DFT results

Task: estimate the r²SCAN result for Cu2NiAlS4 (I-4, tetragonal).
Answer: net spin moment 0.00 Bohr magnetons per atom

Q: What does r²SCAN give for RbK2TmV2O8 (P-3m1, trigonal) (remark: 4f moments left out)?
A: The net spin moment is 0.00 Bohr magnetons per atom.

Q: What does r2SCAN+rVV10 give for NaW2O4F5 (P1, triclinic)?
A: The net spin moment is 0.00 Bohr magnetons per atom.

Task: estimate the r²SCAN result for Rb4InHf2ZrSbO12 (P3m1, trigonal).
Answer: net spin moment 0.00 Bohr magnetons per atom

Task: estimate the r²SCAN result for PbHf7O16 (P1, triclinic).
Answer: net spin moment 0.00 Bohr magnetons per atom

Task: estimate the r²SCAN result for Ni5Ta4O15 (R-3, rhombohedral).
Answer: net spin moment 0.00 Bohr magnetons per atom

Task: estimate the HSE result for Mg2NiO3 (P4/mmm).
Answer: net spin moment 0.00 Bohr magnetons per atom

Q: What does GGA-PBEsol give for Ti5Ge3 (I4/mcm, tetragonal)?
A: The net spin moment is 0.00 Bohr magnetons per atom.

Task: estimate the r²SCAN result for rhombohedral BiFeO3 (R3c).
Answer: net spin moment 0.00 Bohr magnetons per atom
In the lab, BiFeO3 (perovskite) shows a saturation moment per atom of 0.01 μB (in a saturating field, 5 K, weak ferromagnetism of canted antiferromagnet, epitaxial film, SQUID magnetometry).

Task: estimate the r2SCAN+rVV10 result for rock-salt magnesium sulphide.
Answer: net spin moment 0.00 Bohr magnetons per atom

Q: What does r²SCAN give for Fe4NiSb4 (I4/m, tetragonal)?
A: The net spin moment is 1.20 Bohr magnetons per atom.

Task: estimate the optB88-vdW result for InSnTe3 (P2_1/m, monoclinic).
Answer: net spin moment 0.00 Bohr magnetons per atom

Task: estimate the r²SCAN result for Hf3PtSb7 (Pnma, orthorhombic).
Answer: net spin moment 0.00 Bohr magnetons per atom

Task: estimate the r²SCAN result for CsScS2 (C2/c, monoclinic).
Answer: net spin moment 0.00 Bohr magnetons per atom

Q: What does r²SCAN give for ordered MgTe0.2Se0.6S0.2 (R-3m, rhombohedral)?
A: The net spin moment is 0.00 Bohr magnetons per atom.

Task: estimate the r²SCAN result for TlAuS2 (P42_12, tetragonal).
Answer: net spin moment 0.00 Bohr magnetons per atom

Q: What does r2SCAN+rVV10 give for SbB3S6 (P-1, triclinic)?
A: The net spin moment is 0.00 Bohr magnetons per atom.

Task: estimate the r2SCANh result for Ca6MgCu5PbP5 (P-62m, hexagonal).
Answer: net spin moment 0.00 Bohr magnetons per atom

Q: What does r²SCAN give for BaPbAl4O2(BO3)4 (P-1, triclinic)?
A: The net spin moment is 0.00 Bohr magnetons per atom.

Task: estimate the r²SCAN result for Ba2ScPaO6 (Fm-3m, cubic).
Answer: net spin moment 0.00 Bohr magnetons per atom

Q: What does r²SCAN give for TiNb2Co2NiSi3 (P2_1/c, monoclinic)?
A: The net spin moment is 0.00 Bohr magnetons per atom.

Task: estimate the r²SCAN result for CaBi4Ti4O15 (CBTi) (Cmc2_1, orthorhombic).
Answer: net spin moment 0.00 Bohr magnetons per atom

Task: estimate the r2SCAN+rVV10 result for claudetite (diarsenic trioxide).
Answer: net spin moment 0.00 Bohr magnetons per atom

Q: What does r²SCAN give for PrCuAl3 (I4mm) (remark: 4f moments left out)?
A: The net spin moment is 0.00 Bohr magnetons per atom.